DFT results

At the r2SCAN+rVV10 level, the etch step *InF4 + *O + HF(g) + H2O(g) → *InF4-F + *O-H + H2O(g) (HF splitting its H-F bond over InF4 and O, with H2O as the proton's relay) on fluorinated Ia-3 In2O3(111) carrying 10.1 F per square nanometre (1.78 nm² supercell) (remark: other bonds change too; the surface has many forms, and lower ones may exist) shows a In-F distance at the transition state (a bond that the reaction forms) of 2.01 Å, a O-H distance at the transition state (a bond that the reaction forms, shorter of two) of 1.01 Å, a O-H distance at the transition state (a bond that the reaction forms, longer of two) of 1.21 Å, a F-H distance at the transition state (a bond that the reaction breaks) of 1.56 Å, a O-H distance at the transition state (a bond that the reaction breaks) of 1.23 Å and a lower bound on the transition state's imaginary frequency of 502 cm-1.